DFT results

| compound | space group | system | theory | surface energy [J/m²] |
|---|---|---|---|---|
| ScCu3In2O6 | C2/m | (010) surface, 14.8 Å film | r²SCAN+D3(BJ)-ATM | 1.2 |
| HfTa3 | Cmmm | (010) surface, 9.5 Å film | DFT (PBEsol) | 2.2 |